DFT results

- non-crystalline Al2O3 with 7.2 surface OH groups per square nanometer, reaction O-H* + MoCl5 → O-MoCl4* + HCl at a full inhibitor layer of pyrrole (bound by pyrrole + OH* → C4H4N* + H2O; 2.7 per nm²), surface cell area 1.11 nm², p = 10 Pa: transition-state theory on HSE06-D3(BJ)//r²SCAN+rVV10 (remark: not checked against measurements; from a constrained structure, not a true saddle; its electronic state is in doubt; one patch of a glass that a learned potential made; the separated products may be too high; the slab has a lower form; the true top may be higher; with estimated vibrations) log10 of the net rate per site in s⁻¹ at 250 °C, ignoring competing reactions 4.1, log10 of the net rate per site in s⁻¹ at 400 °C, ignoring competing reactions 4.0, log10 of the net rate per site in s⁻¹ at 550 °C, ignoring competing reactions 3.2
- CH3Br adsorbed on Mo(321): detailed balance with unit sticking on optB88-vdW//rev-vdW-DF2 (remark: the same calculation in rev-vdW-DF2 missed its lab check on binding energies) log10(k_d/s⁻¹) for desorption at 200 °C 4.4, log10(k_d/s⁻¹) for desorption at 300 °C 6.1, log10(k_d/s⁻¹) for desorption at 400 °C 7.4
- Se-site CO substitutional in a freestanding trigonal-prismatic (2H) MoSe2 monolayer: DFT-HSE06 (remark: such sites, shapes and spins missed their lab check) spin magnetic moment per supercell, charge state +1 1 μB, spin magnetic moment per supercell, charge state -1 1 μB, spin magnetic moment per supercell, charge state -2 0.0 μB
- InGaZnO4 quenched into the amorphous state at 270 K ps⁻¹, Ga atom (neighbours O at 1.88, 1.95, 1.99 and 1.99 Å; H at 1.68 Å; nearest metal Ga at 2.80 Å; 1.68 Å from the defect) at an O vacancy holding one H (charge -1; as H on metal; the missing O was bonded to 1 In, 1 Ga and 2 Zn; nearest metals Ga at 1.9 Å, In at 2.2 Å, Zn at 2.2 Å, Zn at 2.7 Å and Zn at 3.6 Å): r²SCAN ΔSCF (remark: not checked against measurements; a learned potential made the glass; it may ionize in a larger cell; metals trap two of the electrons, and in HSE06 such forms are almost never as stable as charge +1; without the cell's charged background, about 0.2 eV higher per unit of positive charge) core-electron binding energy shift ΔCEBE of Ga 2p from the Ga mean in the defect-free film -0.13 eV
- Co substituting for Sc at the Σ5 (210)[001] symmetric tilt grain boundary in L12 Al3Sc, one solute atom per 1.12 nm²: RPBE (remark: not checked against measurements; the solute relaxes over 1 Å off that site) impurity segregation energy at the most favourable site with respect to a substitutional lattice site in bulk Al3Sc (negative = exothermic) -0.92 eV
- Si0.5Ge0.5(100)(2×1) with one H per dimer atom, etch step (*Ge)(*GeH)(*Si)SiH + H2O(g) → (*Ge)(*GeH)(*Si)Si(OH) + H2(g) (H2O replacing H), site with one Si atom initially bonded to one H (1.49 Å), one Si (2.36 Å) and two Ge (2.40, 2.45 Å), 1.22 nm² surface cell: ωB97M-V//r²SCAN+rVV10 with a CCSD(T) cluster correction (remark: not checked against measurements; one random arrangement of the alloy) energy of adsorption before the reaction step (negative if bound) -0.25 eV, energy of the separated products relative to the separated reactants -0.54 eV, energy change from the separated reactants to the products as adsorbed, desorption not included -0.64 eV, desorption energy of the volatile product 0.10 eV
- clean ruthenium (0001) surface, reaction Ru(C6H6)(chd) → C12H13Ru* + H* (by C-H scission; Ru(C6H6)(chd) = (benzene)(1,3-cyclohexadiene)ruthenium) at a full inhibitor layer of acetylacetone (enol) (bound by Hacac → C5H7O2* + ½ H2; 2.5 per nm²), less one molecule per cell,, surface cell area 1.57 nm², p = 10 Pa: transition-state theory on rev-vdW-DF2//r²SCAN+rVV10 (remark: not checked against measurements; a spectator ligand has slipped on or left its metal; with estimated vibrations) E_a(from adsorbed state, 250 °C) in the Arrhenius rate law 0.80 eV, base-10 logarithm of the unimolecular rate constant from the adsorbed state in s⁻¹ at 250 °C 5.2, log10 of the reactive sticking probability at 250 °C -6.4
- reaction TiBr4* → TiBr3* + Br* on Si-terminated C54-TiSi2(111) precovered with 8.8 Br per nm², supercell area of 1.36 nm²: harmonic transition-state theory on optB88-vdW//rev-vdW-DF2 (remark: the same calculation in rev-vdW-DF2 missed its lab check on clean surfaces' barriers; the layer has a lower arrangement that the search missed; the barrier may be too high, as the path starts above the reactants' lowest state; the surface itself rearranges; the layer rearranges into a higher form than its reference, and a lower one may exist; the search may have missed a lower arrangement of the layer; may include a further rebuilding of the surface; the layer is metastable; DFT didn't follow the whole path; may be too fast, as any rise to the separated fragments isn't counted) log10(s_r) at 300 °C, with s_r the reactive sticking coefficient without blocking by the layer -24.2